PBEsol run on rhombohedral TiSn3S8 (R-3m, #166), -1% uniaxial strain along [1-100] finished: atomic volume = 22.1 A^3/atom
PBE run on triclinic Sn6Pb5Si (P1, #1) finished: atomic volume = 38.1 A^3/atom